| crystal | space group | case | functional | remark | result |
|---|---|---|---|---|---|
| Sc₂PAs | R-3m | neutral interstitial Li atom, 28-atom cell, chemical potentials of the pure elements | PET-OMAD-S (machine-learned potential) | - | E_f 0.54 eV |
| CuMg₂Ca₂ | - | film, in (11-20) orientation,, ~8 Å thick, indexed on the ordered crystal's axes | r²SCAN | - | electron work function 3.39 eV |
| Pb₆MgS₇ | P-1 | - | r²SCAN | - | calculated width of the largest electronic gap close to EF 1.048 eV; calculated HOMO-LUMO energy gap ΔEHL 1.048 eV |
| CuYO₃ | Pnma | (100) face, slab thickness = 9.3 Å | r²SCAN | - | E_surf 1.17 J m-2 |
| NiFeCaAs₂ | I-4m2 | (100) face, slab thickness = 4.0 Å | WC | not the ground state | magnetic moment per atom 0.46 Bohr magnetons per atom |
| Ga₃InTeSe₃ | P3m1 | neutral In-on-Te antisite, 32-atom cell, chemical potentials of the pure elements | HSE06+D3(BJ) | doubtful: it includes the strain energy of another functional's geometry | E_f 2.95 eV |
| Al₄Au₂Sc₃ | C2/m | - | r²SCAN | - | density ρ 6.372 g/cc; mean NN distance 2.688 Å; cell parameter a 10.07 Å; b-axis lattice constant 4.450 Å; c-axis length 8.309 Å; lattice angle β of the conventional cell 116.9 degrees |
| RhAsP | P21 | - | HSE06 | doubtful | hole effective mass (harmonic mean over directions) 0.433 mₑ |